Calculated properties

LAK run on GeGa2Te4 (R3m), +1.6% biaxial strain in the (0001) plane finished: density of states within about 0.2 eV of the Fermi level = 0.218 states/eV per atom
WC run on Zr4PtZn (C2/m), +3% uniaxial strain along [100] finished: density of states within about 0.2 eV of the Fermi level = 0.711 states/eV per atom
PW91+SOC run on Au-Ag-Sn compound AuAg3Sn4 (C2/m) finished: density of states within about 0.2 eV of the Fermi level = 0.360 states/eV per atom
r2SCAN run on B2 ScCu (Pm-3m) finished: density of states within about 0.2 eV of the Fermi level = 0.620 states/eV per atom, mean Fermi velocity = 5.490 10⁵ m/s